First-principles data

## Mo₃MnAl₂C₂ (space group #156)
r²SCAN results
nearest neighbours (Mn–C): 2.00 Å
nearest neighbours (Mo–C): 2.11 Å
nearest neighbours (Mn–Al): 2.70 Å
nearest neighbours (Mo–Al): 2.74 Å

## CsCdP (space group #129)
r2SCAN+rVV10 results
hole mass (in the ab plane): 0.39 m_e
hole mass (along c): 5.0 m_e